Simulation summary

compound & symmetry & system & theory & remark & result \\
\hline
hydroxylated tetragonal SrTiO3(001) surface with SrO termination in reconstructed form, carrying OH that bridge two Sr and lattice OH, after 6.6 OH per nm² were exchanged for F & - & removal of one surface atom as SrF2(g), 1.21 nm² supercell & rev-vdW-DF2//r²SCAN+rVV10 & not checked against measurements; an upper bound & minimum removal energy over the sites sampled, any ligands coming from the surface 3.92 eV \\
wurtzite aluminium nitride & P63mc, #186 & pair made of a substitutional Ca impurity at the Al site and a substitutional Hf impurity at the Al site (Ca_Al–Hf_Al), lowest formation energy configuration for each q & DD-r²SCAN & not checked against measurements & defect relaxation volume in charge state +1 at EF = E_VBM 19.6 Å^3; relaxation volume in charge state +1 with the Fermi level at the conduction band minimum 26.6 Å^3; linear strain dependence of the formation energy under in-plane biaxial tension on (001), defect charge +1, Fermi level pinned at the valence band edge -419 meV/%; rate of change of the formation energy with uniaxial-stress tensile strain along [100], q = +1, Fermi energy at the valence band edge, lowest value over orientations -167 meV/%; maximum strain derivative of the defect formation energy over orientations, uniaxial tension along [100], charge state +1, Fermi level at the VBM -138 meV/% \\